DFT results

Li3Ag2 (space group P4/mmm) by GGA-PBEsol => lattice constant a 3.172 Å, lattice constant c 15.75 Å, density 4.957 g/cm³, mean distance to the nearest neighbour 2.720 Å, shortest distance between two atoms 2.694 Å
CdSn2CuO4 (space group P4mm) by r2SCAN+D3(BJ) => lattice constant a 3.850 Å, lattice constant c 7.813 Å, density 6.846 g/cm³, mean distance to the nearest neighbour 2.101 Å, mean distance from Cd to its 4 nearest neighbours 2.226 Å
Ag3AsO4 (space group P-43n) by GGA-PBE => lattice constant a 6.242 Å, density 6.316 g/cm³, mean distance to the nearest neighbour 1.994 Å, mean distance from As to its 4 nearest neighbours 1.748 Å; vs measured: a = 6.12 Å (cubic (H2_1)), density 6.657 g/cm³
Ga2TeSe (space group P-6m2) by PBE+D3(BJ) => lattice constant a 3.934 Å, lattice constant c 16.29 Å